Computed values

| Compound | Symmetry | Method | Result |
|---|---|---|---|
| RuCuNi | P3m1 | PET-OMat-S (machine-learned potential) | shear modulus (Hill average) 91.98 GPa; Young's modulus (Hill average) 238.9 GPa; elastic constant C11 361.1 GPa; elastic constant C12 138.3 GPa; elastic constant C13 112.8 GPa; elastic constant C33 335.8 GPa |
| monoclinic ordered NbAs0.25P0.75 | C2 | PET-OMat-S (machine-learned potential) | shear modulus (Hill average) 99.92 GPa; Young's modulus (Hill average) 252.5 GPa |
| hexagonal In2GaAlS6 | P-6m2 | SevenNet-l3i5 (machine-learned potential) | shear modulus (Hill average) 25.05 GPa; Young's modulus (Hill average) 67.65 GPa; elastic constant C11 107.6 GPa; elastic constant C12 76.59 GPa; elastic constant C13 49.92 GPa; elastic constant C33 112.2 GPa |
| orthorhombic AgCuAl2 | Imm2 | PET-OMat-S (machine-learned potential) | shear modulus (Hill average) 32.90 GPa; Young's modulus (Hill average) 88.78 GPa; Poisson's ratio (Hill average) 0.349; longitudinal speed of sound in a polycrystal 4.802 km/s; transverse speed of sound in a polycrystal 2.312 km/s; elastic Debye temperature 312.4 K |